formula, system, method, remark, result
sapphire (Al₂O₃), "Al-site Be (Be_Al), charge +2, spin 3/2, about C3 symmetry, nucleus: Al with 6 O at 1.85 to 1.97 Å, 1.92 Å from the atom with the most spin, mean of 3 alike", PBEsol on HSE06 geometries, "the sign means little, as η is near 1", ²⁷Al nuclear quadrupole coupling constant (NQCC) -2.49 MHz
AlN, "Al-site Zr adjacent to Al-site Hf (Zr_Al–Hf_Al), charge 0, spin 1, about Cs symmetry, nucleus: Al with 4 N at 1.85 to 1.89 Å, 3.23 Å from the atom with the most spin, mean of 2 alike", PBEsol on HSE06 geometries, the ground state is unsure, ²⁷Al nuclear quadrupole coupling constant (NQCC) 2.41 MHz; net spin within the atom's Voronoi cell 0.010 electrons